Calculated properties

formula  symmetry  system  theory  largest displacement of a host atom [Å]
orthorhombic Pb8S5Se3  Pmm2, #25  neutral H_i, 32-site supercell  r2SCAN  0.330